Calculated properties

We ran HSE06 on monoclinic Cu2HgGeSeTe3 in Cm (+2.4% (001) biaxial strain, out-of-plane dimension fixed) (remark: doubtful) and found that its calculated E_gap is 0.23 eV.

We ran PBEsol+DMFT on trigonal BaIrRhO6 in P312 (at p = 8 GPa) and found that its calculated E_gap is 0.00 eV.

When cubic ReSTe in F-43m (under uniaxial strain of +3% in the [110] direction, other dimensions fixed) is calculated with HSE06, the calculated E_gap is 0.31 eV.

When cubic MoO2 in Pa-3 (applied [001]–[110] shear of +2.4%) is calculated with r2SCAN, the calculated E_gap is 0.00 eV.

When tetragonal CaMnO2 in P4/mmm is calculated with LDA (VWN) (remark: not the ground state), the calculated E_gap is 0.00 eV.

When stillwellite-type PbBPO5 (under biaxial strain of +1.2% in the (10-10) plane) is calculated with B3PW91, the calculated E_gap is 6.33 eV.

We ran HSE06@PBE on monoclinic ZnAl2SnN4 in Pm and found that its calculated E_gap is 2.21 eV.

When tetragonal URh2Si2 in I4/mmm (under biaxial strain of +2.4% in the (110) plane) is calculated with r2SCAN, the calculated E_gap is 0.00 eV.

We ran HISS on orthorhombic Sc8C4S2TeSe in Imm2 and found that its calculated E_gap is 0.00 eV.

We ran HSE06 on LaInCdTeSe2 in Pm (on the lattice of LaInZnTeSe2) and found that its calculated E_gap is 1.73 eV.

When hexagonal IrCu11 in P-62m (+3% (11-20) biaxial strain, out-of-plane dimension fixed) is calculated with PBEsol, the calculated E_gap is 0.00 eV.

We ran HSE06 on orthorhombic B5N4Sb in Imm2 (fixed B5N4As cell) and found that its calculated E_gap is 0.00 eV.

When Co3AlNi4 in P2/m is calculated with HSE06, the calculated E_gap is 0.00 eV.

When tetragonal MgPb4SSe4 in I4/m is calculated with HSE06, the calculated E_gap is 1.35 eV.

We ran HISS on monoclinic Y3Zn4Al2 in C2/m and found that its calculated E_gap is 0.00 eV.

We ran HSE06 on monoclinic GeC in P21/m (at p = 2.5 GPa) and found that its calculated E_gap is 0.00 eV.

We ran HSE06+D3(BJ) on orthorhombic C2H6Cl5TaTe in Cmc21 (at p = 4 GPa) and found that its calculated E_gap is 2.47 eV.

We ran SOGGA11 on C18H18Cl2N2O2 in P-1 (-2% biaxial strain in the (010) plane) and found that its calculated E_gap is 3.15 eV.

When cubic Cs3SbBr6 in Fm-3m is calculated with HSE06, the calculated E_gap is 3.60 eV.

When tetragonal Fe7Pd9 in I4/mmm is calculated with HISS (remark: not the ground state), the calculated E_gap is 0.00 eV.

We ran PBEsol on monoclinic Hf5TiRh8In2 in P2/m (under biaxial strain of +1.2% in the (100) plane) and found that its calculated E_gap is 0.00 eV.

When trigonal Li2CdSTe in P3m1 is calculated with PBEsol, the calculated E_gap is 1.56 eV.

We ran PBEsol+DMFT on Ag2Li2TiS4 in I-42m and found that its calculated E_gap is 1.83 eV.

We ran PBEsol on tetragonal TaTiSi in P4/nmm and found that its calculated E_gap is 0.00 eV.